Calculated properties

[r²SCAN] C49 TiSi₂, (010)-plane biaxial strain: +1.5%: mean density of states in a window of roughly ±0.2 eV centred on E_F = 0.262 states/eV per atom